Computed values

Q: What does r²SCAN+rVV10 on rev-vdW-DF2 geometries give for an ordered monolayer of the carboxylic acid C5H10O2 (R-COOH → RCOO* + ½ H2, R = butyl) on bare Cu(111) (5.21 molecules per nm², 2 per cell) (remark: not checked against measurements)?
A: The grafting energy per molecule from the vapour onto the ungrafted surface (favourable when negative) is -1.07 eV and the bare-surface work function Φ$_{0}$ is 4.95 eV.